First-principles data

Q: What does SCAN+rVV10 give for tetragonal BeCu₂ (space group I4/mmm, no. 139)?
A: The theoretical band-gap energy is 0.00 eV.

Task: estimate the rMS-RPBEl result for monoclinic Hf₂ZrVN₂ (space group Pm, no. 6) (on the lattice of Hf2TiVN2).
Answer: theoretical band-gap energy 0.00 eV

Task: estimate the PBE0+SOC result for tetragonal Ba₄PTe₂I (space group I4/mmm, no. 139).
Answer: theoretical band-gap energy 2.09 eV

Task: estimate the DD-RSH-CAM result for RbLiBr2 (space group Immm).
Answer: theoretical band-gap energy 7.40 eV

Q: What does r²SCAN give for CdPb2SSe2 (space group Cmc21)?
A: The theoretical band-gap energy is 1.29 eV.

Q: What does HSE06+D3(BJ) give for monoclinic In₂SiGeS₆ (space group Cm, no. 8)?
A: The theoretical band-gap energy is 2.04 eV.

Q: What does PBEsol+SOC give for trigonal Cu₃AlNi₂ (space group P3m1, no. 156) (on the lattice of Ru3AlNi2)?
A: The theoretical band-gap energy is 0.00 eV.

Q: What does HISS+SOC give for Pb5Se4Te (space group R-3m) (-2% biaxial strain in the (0001) plane)?
A: The theoretical band-gap energy is 0.00 eV.

Task: estimate the HSE06 result for HfZr2TiO8 (space group I-42m) (+2% biaxial strain in the (001) plane).
Answer: theoretical band-gap energy 5.12 eV

Q: What does r²SCAN give for tetragonal SrAu₂O₂ (space group I4₁/amd, no. 141)?
A: The theoretical band-gap energy is 1.82 eV.

Task: estimate the DSH result for orthorhombic Al₅PAsSb₃ (space group Imm2, no. 44) (at 3 GPa).
Answer: theoretical band-gap energy 1.67 eV

Task: estimate the BEEF-vdW result for VTe2 (space group P63mc).
Answer: theoretical band-gap energy 0.00 eV